HSE06 run on Na2ThF6 (P321) finished: calculated band gap = 9.02 eV
PBEsol run on NbRu5 (Cmmm), (100) surface, 5.7 Å film finished: calculated band gap = 0.00 eV
HISS run on Zr2Sn3S7Se3 (Cm) finished: calculated band gap = 1.83 eV
HSE12 run on C1 N2 Nb1 Ti2 (001) (I4/mmm, No. 139), 12.8 Å slab finished: calculated band gap = 0.00 eV